First-principles data

Within HSE06, a Nb dopant on a Hf site paired with an O interstitial in baddeleyite-type hafnium dioxide (charge 0, spin 1/2, about C1 symmetry, nucleus: Hf with 7 O at 2.05 to 2.26 Å, 3.12 Å from the atom with the most spin) (remark: this charge is never the stable one; the isotropic part lacks core polarization) is found to have a Hf-177 isotropic HFCC of -10.6 MHz and a dipolar ¹⁷⁷Hf hyperfine coupling constant T (A∥ = a_iso + 2T) of -0.38 MHz.

Within PBEsol on HSE06 geometries, a La dopant on a Hf site paired with an O vacancy in hafnon (hafnium(IV) silicate) (charge 0, spin 1/2, about Cs symmetry, nucleus: Hf with 7 O at 2.04 to 2.25 Å, 3.16 Å from the atom with the most spin) (remark: this charge is never the stable one; the isotropic part lacks core polarization) is found to have a Hf-177 isotropic HFCC of -0.41 MHz and a dipolar ¹⁷⁷Hf hyperfine coupling constant T (A∥ = a_iso + 2T) of 2.48 MHz.

An Al dopant on a Zr site paired with a Ti dopant on a Hf site in hafnium zirconate (space group Pc, no. 7) (polar orthorhombic phase, Hf and Zr in alternate (001) planes, charge -2, spin 1/2, about C1 symmetry, nucleus: Hf with 7 O at 2.02 to 2.31 Å, 3.78 Å from the atom with the most spin) was studied in r2SCAN on HSE06 geometries (remark: hardly checked against measurements for such a metal; the isotropic part lacks core polarization), where its Hf-177 isotropic HFCC equals 2.40 MHz and its dipolar ¹⁷⁷Hf hyperfine coupling constant T (A∥ = a_iso + 2T) equals 0.26 MHz.

An Al dopant on a Si site paired with a Hf dopant on a Si site in β-trisilicon tetranitride (space group P63/m, no. 176) (charge 0, spin 1/2, about Cs symmetry, nucleus: Hf with 5 N at 1.97 to 2.78 Å, part of the defect, 2.02 Å from the atom with the most spin) was studied in r2SCAN on HSE06 geometries (remark: the isotropic part lacks core polarization), where its Hf-177 isotropic HFCC equals -24.8 MHz and its dipolar ¹⁷⁷Hf hyperfine coupling constant T (A∥ = a_iso + 2T) equals 4.88 MHz.

A Hf dopant on an In site paired with a F interstitial in cubic indium sesquioxide (charge +1, spin 1/2, on the In site with 6 O at a mean 2.19 Å, about C1 symmetry, nucleus: Hf with 1 F at 2.07 Å and 6 O at 2.07 to 2.17 Å, part of the defect, 2.12 Å from the atom with the most spin) was studied in HSE06 (remark: a lower, rearranged state exists; the isotropic part lacks core polarization), where its Hf-177 isotropic HFCC equals -15.5 MHz and its dipolar ¹⁷⁷Hf hyperfine coupling constant T (A∥ = a_iso + 2T) equals 0.50 MHz.